First-principles data

We ran r²SCAN on the (110) surface of NiPdSi2 (space group Pmc21) (ending in Si over Si and NiPd) and found that its surface energy σ is 1.41 J/m².
When Cl on O's site next to interstitial H in monoclinic ZrO2 (space group P21/c) is calculated with HSE, the metastable (4+/3+) CTL above the VBM is 0.49 eV, the metastable (4+/3+) CTL below the CBM is 4.72 eV, the metastable (3+/2+) CTL above the VBM is 0.30 eV, the metastable (3+/2+) CTL below the CBM is 4.91 eV, the metastable (2+/+) CTL above the VBM is 4.61 eV and the metastable (2+/+) CTL below the CBM is 0.59 eV.
We ran r²SCAN on a self-trapped hole in BaSbO2Cl (space group Cmcm) and found that its stabilisation energy of the self-trapped state is 0.46 eV, its energy level above the valence band maximum is 1.31 eV, its distortion energy E_dist is 0.85 eV and its hopping barrier is 0.05 eV.
When a neutral Pb vacancy in Pb4ZrTi3O12 (space group I4mm) (Pb-rich) is calculated with r²SCAN, the energy of formation with atoms fixed at their unrelaxed positions is 5.37 eV and the Δμ_tot is 0.0 μB.